Calculated properties

SCAN0 predicts that V<sub>2</sub>Cu<sub>6</sub>S<sub>4</sub>TeSe<sub>3</sub> in Cm (remark: doubtful: it includes the strain energy of another functional's geometry) has an energy of mixing ΔE<sub>mix</sub> (reference states: Cu<sub>3</sub>VS<sub>2</sub>Te<sub>2</sub> and Cu<sub>3</sub>VS<sub>2</sub>Se<sub>2</sub>, both in space group Cmm2) of 0.088 meV/atom.